First-principles data

F6 Pb1 Rh1 (R-3) was studied in N12, where its magnetic moment equals 0.1 μ_B/atom.
FeSi-type RuGe was studied in HSE06 hybrid DFT, where its volume equals 14 A^3/atom.
HfTiNS (R3m) was studied in vdW-DF3-opt1, where its density of states within about 0.2 eV of the Fermi energy equals 0.621 states/eV per atom and its average Fermi velocity equals 4.060 10⁵ m/s.
Within rVV10, LuScTe2BrCl (Pmm2) (remark: without LO-TO splitting) is found to have an ω_max(Γ) of 259 cm^-1.
Within PET-OMat-S (machine-learned potential), CaCu2GeS4 (I222) is found to have a bulk modulus B0 of 55 GPa.
Cu7 Pd1 (Fm-3m) was studied in r²SCAN+rVV10, where its calculated VBM–CBM gap equals 0.0 eV.
Within DFT (PBEsol), CaSb (P63/mmc) is found to have a formation energy of -0.9 eV/atom.
Within r2SCAN meta-GGA, MgPb3S2Se2 (Pmm2) is found to have a volume of 26 A^3/atom.
Al1 B2 Ga1 N4 (Amm2) ((001)-plane biaxial strain: -0.75%) was studied in HSE06 hybrid DFT, where its volume equals 8 A^3/atom.
Within DFT (PBEsol), Al2 As1 In3 Sb4 (R3m) ((10-10)-plane biaxial strain: -1%) is found to have a wavenumber of the lowest-lying optical phonon at the Brillouin zone centre (negative if imaginary) of 25.93 cm^-1.
Within DFT (PBEsol), Ca1 Pt2 Sn1 (P4/mmm) is found to have a formation energy of -0.7 eV/atom.
Within PET-OMAD-S (machine-learned potential), LaNaS2 (R3m) is found to have a formation energy of -1.7 eV/atom.
Within r²SCAN+D3(BJ)-ATM, Pd5 Rh1 (P4/mmm) ((100)-plane biaxial strain: -3%) is found to have a calculated VBM–CBM gap of 0.0 eV.
Within r2SCAN meta-GGA, WMoPt2 (Pmmm) is found to have a bulk modulus B0 of 308 GPa.
Ca4 Mg1 Te5 (R-3m) was studied in PET-OMAD-S (machine-learned potential), where its volume equals 30 A^3/atom.
Ag1 Cu3 Pt2 (P3m1) was studied in DFT (PBEsol) (remark: without LO-TO splitting), where its ω_max(Γ) equals 256 cm^-1.
Within DSH, In3 La1 N6 Sc2 (P3m1) is found to have a calculated VBM–CBM gap of 1.6 eV.
TiCo2P2 (P-3m1) was studied in DFT (PBEsol), where its volume equals 13 A^3/atom.
Within SG4, Si3 Sn1 (Cmcm) ((001)-plane biaxial strain: -2%) is found to have a density of states within about 0.2 eV of the Fermi energy of 0.187 states/eV per atom, an E_strained − E_unstrained of 8.646 meV atom⁻¹ and an average in-plane stress (σxx + σyy)/2 (tensile > 0) of -2.941 GPa.
Cu2 Ga3 Y1 (P6/mmm) was studied in DFT (PBEsol), where its (ρλ)_ab equals 14.33 10⁻¹⁶ Ω m², its c-axis resistivity scaling figure of merit (ρ0λ) equals 15.97 10⁻¹⁶ Ω m², its Hill-averaged Poisson ratio equals 0.278, its isotropic aggregate VP equals 4.892 km/s, its transverse sound velocity vt of the polycrystalline aggregate equals 2.714 km/s and its Debye temperature from elastic constants equals 358.1 K.
Al1 Au1 Ni1 Zr1 (P-6m2) was studied in r²SCAN+rVV10, where its calculated VBM–CBM gap equals 0.0 eV.
Within r2SCAN meta-GGA, Fe1 Ti5 (P4/mmm) is found to have a volume of 16 A^3/atom.
Within PBEsol+DMFT, Al2 F4 V1 (I4/mmm) is found to have a largest lasting magnetic moment of any d shell in the paramagnetic regime of 2.934 μ_B and a highest instantaneous on-site magnetic moment of the d electrons of 2.989 μ_B.
Within HSE06 hybrid DFT, Al1 Ga1 In2 Se1 Te3 (Cm) is found to have a mean nearest-neighbour (NN) distance of selenium for a coordination number of 2 of 2.423 Å and a mean nearest-neighbour (NN) distance of tellurium for a coordination number of 2 of 2.634 Å.